crystal; system; theory; remark; O K-edge XANES peak height (absolute cross section, peak 1 of 3) [Mb]; oxygen K-edge photoabsorption cross section at peak 2 of 3 [Mb]; photoabsorption cross-section σ at the 3rd of 3 O K-edge peaks [Mb]
underdense amorphous InGaZnO4 of density 4.75 g/cm³; O atom (neighbours Ga at 1.85 Å (which has 4 O), In at 2.11 Å (5 O), In at 2.12 Å (6 O)), pristine, quenched model 8, 1 eV broadening, energies calibrated against the measured ZnO peak; r2SCAN with a full core hole; "not checked against measurements; a learned potential made the glass"; 0.96; 0.85; 0.47